AlCo (P3m1, no. 156) / DFT (r2SCAN) / magnetic moment per atom 0.68 μB/atom
BiPd9Sn2 (P4/mmm, no. 123), cadmium-for-tin substitution, Cd doping level: 25% / DFT (r2SCAN) / a-axis lattice constant 4.030 Å / unit-cell parameter c 12.09 Å / average of the 12 shortest interatomic distances from the doping site 2.843 Å / lattice volume change on a per-atom basis -0.294 %